First-principles data

Crystal	Case	Theory	Remark	Free-surface segregation energy from a substitutional site in bulk MoSi2 (negative if bound) (antisite atom on the TiN fracture surface) [eV]
Mo-site Si at the commensurate tetragonal MoSi2(110)/TiN(111) heterointerface, N-terminated on the TiN side	one antisite atom per 0.71 nm², matched at 4:9 surface cells, rotated by 0.1°, TiN strained by 0.9% and 0.6%	DFT (r2SCAN)	not checked against measurements; an idealized interface, with no sites tried inside the TiN; the fracture surfaces are metastable	-7.80